Calculated properties

| Crystal | Symmetry | Case | Functional | Remark | Result |
|---|---|---|---|---|---|
| heavily doped ZnTe (F-43m) with 1.56% substitution of Zn by Li ([Li] = 2.8×10²⁰ cm⁻³) | - | neutral dopant repeated periodically, cell clamped at the dopant-free r2SCAN+rVV10 lattice, SO coupling ignored | TASK on r²SCAN geometries | not checked against measurements | dopant-induced VB edge shift (host-core reference) 0.029 eV; Bloch character retained by the valence band edge 98 %; proportion of the VBM wavefunction residing on Li 0.2 %; conduction-band shift ΔE_c relative to the undoped crystal, aligned at the host cores 0.031 eV; retained spectral weight at the conduction band minimum (CBM) 96 %; CBM weight on Li 0.0 % |
| reaction Ni(dmap)* → Ni* + dmap* on Ni/Si-terminated NiSi(111) precovered with 10.4 O per nm² | - | 1.16 nm² cell, dmap: 1-dimethylamino-2-propoxide | optB88-vdW//rev-vdW-DF2 | the same calculation in rev-vdW-DF2 missed its lab check on clean surfaces' barriers; the layer has a lower arrangement that the search missed; the surface itself rearranges; the layer rearranges into a lower form than its reference; the search may have missed a lower arrangement of the layer; may include a further rebuilding of the surface; the clean surface was searched harder than the layer; only an estimate, as no saddle converged | ΔE_TS relative to the clean surface (gas-phase reference for both) -0.69 eV |
| amorphous In-Ga-Zn oxide (In:Ga:Zn = 1:3:2) | - | Ga atom (with a share of the trapped electrons; neighbours O at 1.86, 1.90, 1.91 and 2.10 Å; nearest metal In at 2.74 Å; 1.76 Å from the defect) at an O vacancy (charge 0; the missing O was bonded to 1 In and 2 Ga; nearest metals Ga at 1.8 Å, In at 1.8 Å, Ga at 2.8 Å, Ga at 3.3 Å and Zn at 3.3 Å) | r2SCAN | not checked against measurements; a learned potential made the glass; with the core hole its sign may differ | initial-state Ga 1s core-level shift (CLS) from the mean Ga binding energy in the defect-free film -0.10 eV; initial-state chemical shift of the Ga 1s XPS binding energy from the same atom's defect-free value -0.12 eV |
| reaction Rh(cod)(Cp)* → Rh(cyclo[CH2CH2CHCHCH2CHCHCH])(Cp)* + H* on Rh(211) precovered with 1.1 (Cp) per nm² | - | 1.78 nm² cell, cod: 1,5-cyclooctadiene | rev-vdW-DF2 | this method missed its lab check on clean surfaces' barriers | transition-state energy relative to the gas-phase reactant -1.97 eV; ΔE_TS relative to the clean surface (gas-phase reference for both) 0.76 eV |
| the reactant complex of the gas-phase ligand exchange GaF3 + GeH4 → GaHF2 + GeH3F | - | singlet | ωB97M-V//ωB97X-D3(BJ) | not checked against measurements | relative enthalpy ΔH at 298 K (isolated reactants taken as zero) -31.8 kJ mol⁻¹ |
| Si (silicon) | - | copper interstitial (Cuᵢ), charge 0, spin 1/2, about Td symmetry, nucleus: Si with 4 Si at 2.36 Å, 7.09 Å from the atom with the most spin, mean of 4 alike | PBEsol on HSE06 geometries | probably depends on the cell's size | ∫(ρ↑ − ρ↓) dV over the atom's Voronoi cell 0.003 electrons |
| cubic OsAl | #221 | unsupported 3.15-nm-thick nanosheet with (100) faces, made, thickness 21 atomic layers, two Al-terminated surfaces, T = 300 K, I ∥ [010] | r2SCAN | not checked against measurements | G_ball/W (ΔE_F = -0.2 eV) 50.4 G₀/nm; G_ball/W (ΔE_F = -0.1 eV) 47.9 G₀/nm; G_ball/W (ΔE_F = +0.1 eV) 42.1 G₀/nm; G_ball/W (ΔE_F = +0.2 eV) 37.2 G₀/nm |
| sinoite (disilicon dinitride oxide) | - | substitutional chromium impurity at the silicon site (CrSi), charge +1, spin 1/2, about C1 symmetry, nucleus: Si with 1 O at 1.61 Å and 3 N at 1.70 to 1.77 Å, 3.0 Å from the atom with the most spin | HSE06 | the isotropic part lacks core polarization | ²⁹Si principal hyperfine coupling constant (smallest in magnitude) -22.4 MHz; ²⁹Si hyperfine parameter A_2 (principal values ordered by magnitude) -22.8 MHz; largest-magnitude principal component of A(²⁹Si) -29.1 MHz |
| hydroxylated α-cristobalite SiO₂(101) (single silanols, 4.9 OH/nm²) | - | reaction Mg-O-H* + SiH3(NiPr2) → Mg-O-SiH3* + HNiPr2 (next cycle's ligand exchange; following O-H* + MgCp2 → O-Mg(C5H5)* + CpH and then O-Mg(C5H5)* + H2O → O-Mg(OH)* + CpH; the grafted Mg is bonded to two O and one OH of the surface), calculated in a cell of 1.63 square nanometers | r²SCAN+rVV10 | this method missed its lab check on barriers; a higher saddle may lie on the way; the reference surface relaxed to a lower form; the starting fragment isn't quite the equation's; the surface rearranged as it relaxed | energy barrier relative to the adsorbed reactants 0.55 eV; TS energy relative to isolated reactants -0.55 eV; activation energy of the back reaction from an intermediate 0.23 eV |
| orthorhombic HfO₂ (hafnium oxide) | #29 | substitutional magnesium impurity at the hafnium site (MgHf), N↑ − N↓ equivalent to 1 μB at q = +1 and 0 μB at q = 0, higher-lying local minimum at q = 0 | DD-r²SCAN | the same atoms are lower as another defect; the carrier changes its orbital on the way; from an extrapolated curve; such barriers missed their lab check, and real ones can be far lower | classical barrier to hole trapping by the defect in charge state 0, from configuration-coordinate curves 0.00 eV |
| amorphous indium gallium zinc oxide with an atomic ratio of In:Ga:Zn = 1:2:1 | - | O atom (bonded to 2 In and 1 Ga; 2.84 Å from the defect) at an O vacancy (charge +2; the missing O was bonded to 1 In and 2 Ga; nearest metals Ga at 2.1 Å, Ga at 2.3 Å, In at 3.2 Å, In at 3.4 Å and Ga at 3.5 Å) | r2SCAN | such values missed their lab check; a learned potential made the glass; the structure isn't a minimum in HSE06; includes a lasting rearrangement of the glass | ¹⁷O quadrupolar coupling constant C_Q 5.81 MHz; EFG tensor asymmetry 0.80 |
| dissociation of HCO* into CH* and O* on the Si-terminated Mo₃Si(110) surface precovered with 17.7 Si atoms/nm² | - | 1.35 nm² of surface per periodic cell | optB88-vdW//rev-vdW-DF2 | the same calculation in rev-vdW-DF2 missed its lab check on clean surfaces' barriers; the surface itself rearranges; the search may have missed a lower arrangement of the layer | activation energy (E_a) relative to the adsorbed reactant state 0.38 eV; ΔE_TS relative to the clean surface (gas-phase reference for both) -0.28 eV |
| α-Al2O3 | R-3c | C on O's site next to interstitial Cu, charge 0, spin 1/2, about C1 symmetry, nucleus: Al with 5 O at 1.84 to 2.12 Å, 1 C at 1.93 Å and 1 Cu at 2.21 Å, 2.21 Å from the atom with the most spin | r²SCAN on HSE06 geometries | the isotropic part lacks core polarization | ²⁷Al Fermi contact coupling A_iso 18.9 MHz; b(²⁷Al) = (A_∥ − A_iso)/2 3.37 MHz |
| adsorbed TaCl on the Al-terminated (110) surface of Al₃Ta at a preadsorbed Al coverage of 17.2 atoms nm⁻² | - | 1.4 nm² of surface per periodic cell | rev-vdW-DF2 | this method missed its lab check on clean surfaces; the surface itself rearranges | formation energy with Ta(s), HCl(g) and H₂(g) as reference states -0.52 eV; ΔΔE_ads vs. clean surface (positive = weaker binding) -0.33 eV |
| freestanding (100)-oriented nonpolar Pbcn Hf₀.₅Zr₀.₅O₂ thin film with a thickness of 6 cation layers | - | hkl for a 4.9 × 5.7 × 5.2 Å cell, Hf/Zr planes alternating, 1 × (O → NH) per face per 30 Å² | LDA on r²SCAN+rVV10 geometries | not checked against measurements; the bare film is only metastable; it may have no barrier to the lower form; only metastable | reaction energy ΔE per replacement of O with NH on the pristine film, consuming NH₃ and releasing H₂O (negative if favourable) 1.160 eV |
| diamond (carbon) | - | ruthenium interstitial (Ruᵢ), in the energetically most favorable arrangement on its migration route | HSE06 | a rival form or path lies close; the same calculation in r2SCAN missed its lab check | relaxation volume in charge state 0 21.7 Å^3 |
| boron diffusion along the Σ=13 (510)[001] symmetric tilt boundary of body-centred cubic Mo | - | - | r2SCAN | this method missed its lab check | E_segr vs the solute in its ground-state site in bulk Mo (<0 = bound) -3.96 eV |
| orthorhombic Sb2Se3 | Pnma | interstitial Ta, in the growth that favours it most, with chemical potentials relative to the elements of -1.85 eV for Ta | r²SCAN+rVV10 with HSE06 band edges | a lower state may be missing; an unsure finite-size correction; not checked against measurements | E_f(q = +5, E_F = E_VBM) -1.62 eV |
| the reaction CH3CH2I* → CH3CHI* + H* on Ru(0001) precovered with 1.3 cod per nm² | - | 1.59 nm² cell, cod: 1,5-cyclooctadiene | rev-vdW-DF2 | this method missed its lab check on clean surfaces' barriers; a lower path, on which other bonds change too, may exist; any barrier to entering the layer is left out; a reactant or product has no intact minimum; further bonds break past the saddle | transition-state energy relative to the gas-phase reactant -0.38 eV |
| 4H-silicon carbide | #186 | substitutional arsenic impurity at the silicon site neighboring a substitutional nitrogen impurity at the carbon site (AsSi–NC), lowest-energy structure taken separately for each charge | HSE06 | the pair may not be bound; not checked against measurements | hydrostatic strain-induced shift in formation energy for charge state q = +2 at ΔV/V = -1.5%, with E_F at the valence band maximum -5 meV; hydrostatic strain-induced shift in formation energy for charge state q = +2 at ΔV/V = +1.5%, with E_F at the valence band maximum 7 meV; change in defect formation energy at -2% biaxial strain in the (001) plane for charge state +2, with the Fermi level at the VBM 157 meV; change in defect formation energy at +2% biaxial strain in the (001) plane for charge state +2, with the Fermi level at the VBM 183 meV; E_form(ε = -1%) − E_form(ε = 0), uniaxial σ ∥ [100], q = +2, E_F = E_V, lowest-energy orientation 132 meV; E_form(ε = +1%) − E_form(ε = 0), uniaxial σ ∥ [100], q = +2, E_F = E_V, lowest-energy orientation 71 meV |
| clean cubic TaN(100) in a distorted geometry | - | surface Ta atom (bonded to 5 N, and to C of the adsorbate; 0.4 Å below the adsorbate-free surface's top heavy atom; one of 2 alike) beside reacted CF3 (split into CF2 (on Ta) and F (on Ta)), adsorption density 0.65 nm⁻² | r²SCAN+rVV10 | the thin slab distorts; the surface is metastable, as it has a lower form; other products may be lower | minimum bond distance r_min(Ta–N) 2.21 Å; maximum Ta–N bond length 2.44 Å; Ta(surface)-C(adsorbate) bond distance 2.25 Å |
| Mo(NH₃)P(PF₃)₃ on Mo/N-terminated β-Mo₂N(001) | - | - | rev-vdW-DF2 | some starts fell apart, so it may be short-lived | closest Mo(ads)–N(surf) contact 2.27 Å; d_min(Mo_ads-Mo_surf) 2.89 Å; closest F(ads)–Mo(surf) contact 2.29 Å; closest P(ads)–Mo(surf) contact 2.51 Å; maximum Mo-P bond length within the adsorbate 2.71 Å; maximum F-P bond length within the adsorbate 1.70 Å |
| Al(C₂H₅)I adsorbed on the Al/Cu-terminated (101) surface of θ-CuAl₂ | - | - | rev-vdW-DF2 | - | Bader charge on the adsorbate (net) 0.21 e; work function change upon adsorption at one adsorbate per 1.41 nm² -0.14 eV; maximum harmonic vibrational wavenumber of the adsorbate 2976 1/cm |
| the first intermediate in the aqueous cleavage of the Si-N bond of Si(NH2)F2-NHSiH3 (a cluster model of silicon nitride) by OH⁻ with N(CH3)4⁺ | - | 3 further explicit waters, etchant at 1 mol/L, its parts already together, associative path; at this point: adduct | B3LYP-D4/C-PCM | - | Si–N(leaving group) distance 1.737 Å; interatomic distance between Si and O in the new bond 1.695 Å; angle θ between the newly formed bond and the bond to the leaving group (LG) 119 degrees |